cassiterite (SnO2), substitutional Ru on the Sn site, charge +1, spin 3/2, about D2h symmetry, nucleus: Sn with 6 O at 2.06 to 2.13 Å, 3.74 Å from the atom with the most spin, mean of 4 alike
functional: HSE06 hybrid DFT
remark: the isotropic part lacks core polarization
isotropic ¹¹⁹Sn hyperfine coupling a: -9.29 MHz
axial ¹¹⁹Sn hyperfine coupling b (A∥ = a + 2b): -1.29 MHz